First-principles data

a learned potential, harmonic, on a structure that the potential relaxed and DFT didn't run on CdGaAlS4 (space group I-4) finished: MLIP-predicted lowest ω_opt(Γ) (< 0 if imaginary) = 87 cm-1, MLIP highest zone-center phonon frequency without the non-analytical correction = 460 cm-1, MLIP-predicted frequency of the softest cell-doubling mode (negative for an unstable mode) = 47 cm-1, frequency of the most unstable phonon mode with a machine-learned interatomic potential (negative, or 0 if all modes are stable) = 0 cm-1, highest phonon frequency from a machine-learned interatomic potential = 498 cm-1, mean phonon frequency ⟨ω⟩ (MLIP) = 243 cm-1